Task: estimate the DFT (r2SCAN) result for a magnesium substitutional on silicon next to a nitrogen substitutional on oxygen (Mg_Si–N_O) in alpha-quartz SiO₂ (#154) (charge -1, C1 symmetry, atom: the defect's N, with 1 Si and 1 Mg as neighbours).
Answer: ∠Si–N–Mg 140 deg